Hf2VFeAl2 (Amm2) by time-dependent r²SCAN → energy loss at the strongest EEL peak by time-dependent density functional theory 18.3 eV